1. GePd2Si in Pmn21: PBEsol cell parameter a 3.459 angstrom, unit-cell parameter b 5.703 angstrom, unit-cell parameter c 6.158 angstrom, mass density 8.573 g/cm^3, average nearest-neighbour interatomic distance 2.463 angstrom, separation of the closest pair of atoms 2.424 angstrom
2. Cd6SSe5 in P3m1, neutral cadmium vacancy (VCd) (site 6 of 6), cell size N_atoms = 36: r2SCAN calculated largest energy gap near the Fermi level 1.037 eV, calculated HOMO-LUMO gap 0.000 eV
3. GaIn2P3(010) slab in Imm2, 6.1 Å thick film: HSE06@PBE calculated bandgap energy 1.20 eV
4. In2Al2AsSb3 in Pm, neutral Sb vacancy (site 3 of 6), 32-atom cell, from the pure elements: PBEsol (remark: doubtful: it includes the strain energy of another functional's geometry) energy of formation 2.35 eV
5. CrSiTe3 in R-3: r²SCAN+rVV10 (remark: doubtful: the result may have an error that comes from the set-up or the analysis) hole effective mass m_h* harmonically averaged over directions 0.736 m0
6. GeMg4Si in P4/mmm: PBE (remark: doubtful: the gap is so narrow that the bands may be crossed or inverted) calculated bandgap energy 0.07 eV
7. Al2AsP(11-20) slab in P3m1, 11.9 Å thick film: PBE+D2 E_vac − E_VBM 5.47 eV
8. monoclinic NaOH in P21/m, neutral F interstitial, 24-atom cell: PBEsol maximum host-atom displacement 1.633 angstrom
9. AsO8PSc2 in I-4m2: PBEsol hole effective mass m_h* harmonically averaged over directions 3.042 m0, G_H 75.58 GPa, E_VRH 195.9 GPa, maximum zone-centre vibrational frequency of the computational cell 1029 cm^-1, mixing energy relative to ScPO4 and ScAsO4 in the I41/amd structure 6.302 meV atom⁻¹, Voigt-Reuss-Hill Poisson ratio ν_VRH 0.296
10. CoNi3Si8 in Pm-3m, Ga substituting for Si, 1 in 16: PBE cell parameter a 5.419 angstrom, average bond length at the dopant site (4 nearest neighbors) 2.400 angstrom, change in average atomic volume 0.763 %
11. Bi2Te3 in R-3m, ultrathin sheet, 2-layer: PET-OMAD-S+D3(BJ) (machine-learned potential) cleavage energy E_cl 0.71 J/m^2
12. As2BeGe(11-20) slab in R3m, 7.6 Å thick film: PBE+D3(BJ) EA 4.70 eV
13. Ba6SiGeI4 in Fdd2: SevenNet-0 (machine-learned potential) enthalpy of formation -1.30 eV per atom
14. NY, (001) thin film, slab thickness of about 15 Å: SCAN EA 2.84 eV
15. PbCd4Se5 in Imm2, (100) surface, 6.6 Å film: optB88-vdW calculated bandgap energy 1.20 eV
16. CdH4O4Zn in P2/m: rev-vdW-DF2 average electron effective mass 0.32 m0
17. TiW3(100) slab in C2/m, 8.9 Å thick film: EAM (force field) surface energy per unit area 2.19 J/m^2
18. InN2Sc(11-20) slab in R-3m, 4.9 Å thick film: r2SCAN (remark: doubtful: it includes the strain energy of another functional's geometry) surface energy per unit area 2.54 J/m^2
19. Cd3SSeTe in P3m1: PBE cell parameter a 4.419 angstrom, unit-cell parameter c 10.87 angstrom
20. S7SeTaW3 in P3m1: GFN1-xTB (tight binding) DOS within ~0.4 eV of E_F 0.270 states/eV per atom
21. BrCdI in P3m1, ultrathin sheet, 2-layer: r²SCAN+rVV10 (remark: doubtful) E_vac − E_VBM 6.82 eV
22. TiNbRu2 in Fm-3m: LDA (remark: doubtful: it includes the strain energy of another functional's geometry) enthalpy of formation -0.42 eV per atom
23. HfS5SeSn2 in Cm, ultrathin sheet, 2-layer: rev-vdW-DF2 calculated minimum direct band gap 1.078 eV
24. Hf2ZrMoPb2 in C2/m: PW91 DOS within ~0.4 eV of E_F 0.586 states/eV per atom